cubic N₄Zr₃, -2% biaxial strain in the (001) plane
functional: HSE06
lowest q = 0 optical phonon frequency ν_opt (minus sign if imaginary): 143.1 cm^-1

Ca₆S₈Zr (Fm3̄m)
functional: HSE06
lowest q = 0 optical phonon frequency ν_opt (minus sign if imaginary): 106.3 cm^-1

CuGe₄Ni (R3̄m)
functional: SevenNet-l3i5 (machine-learned potential)
lowest q = 0 optical phonon frequency ν_opt (minus sign if imaginary): 40.28 cm^-1

AgCaSi₂Zn (I4̄m2), -1.5% biaxial strain in the (001) plane
functional: LDA
lowest q = 0 optical phonon frequency ν_opt (minus sign if imaginary): 91.63 cm^-1

C₂TaV (Pmmn)
functional: MACE-MPA-0 (machine-learned potential)
lowest q = 0 optical phonon frequency ν_opt (minus sign if imaginary): 103.6 cm^-1

AgFeS₂ (I4̄)
functional: HISS
lowest q = 0 optical phonon frequency ν_opt (minus sign if imaginary): 44.81 cm^-1

rhombohedral BaBiO₃ (R3̄)
functional: PBEsol
remark: doubtful: the cell's symmetry or starting geometry may have kept it from a lower structure
lowest q = 0 optical phonon frequency ν_opt (minus sign if imaginary): -36.57 cm^-1

LaNiPdZn (R3m)
functional: SevenNet-l3i5 (machine-learned potential)
lowest q = 0 optical phonon frequency ν_opt (minus sign if imaginary): 77.45 cm^-1